| compound | space group | theory | result |
|---|---|---|---|
| Y₂NiOs₃ | P6₃/mmc | DFT (r2SCAN) | ΔEf -0.34 eV atom⁻¹ |
| Na₂FeO₄ | Fd3̄m | r2SCAN+U | maximum magnetic moment on an individual atom 1.37 μ_B; saturation magnetization 0.00 T; min(E_non-FM) − EFM -31 meV per magnetic atom |
| NaCuPdBr6 | R3 | r2SCAN+rVV10 | average volume per atom 25.4 A^3/atom |
| KTcO(AsO₄) | P1̄ | DFT (r2SCAN) | ΔEf -1.66 eV atom⁻¹ |
| OsSbSe | P213 | DFT (PBE) | magnetization M 0.00 μB per atom |
| PbMgOCl₂ | C2/m | DFT (r2SCAN) | magnetization M 0.00 μB per atom |
| Li₂CdGeS₄ | Pmn2₁ | hybrid DFT (HSE06) | magnetization M 0.00 μB per atom |
| Ag2CrF6 | P42/mnm | r2SCAN+U | average volume per atom 14.1 A^3/atom |